Calculated properties

Zn<sub>6</sub>S<sub>5</sub>Te (100) (#5), 11.6 Å thick; HSE06; mean nearest-neighbour distance 2.334 Å; vertical distance between the film's topmost and bottommost nuclei 10.04 Å; minimum interatomic distance 2.276 Å